Q: What does HSE03 give for PbCl2-type ThS<sub>2</sub>(001) surface (4.3 Å film)?
A: The IP is 7.30 eV.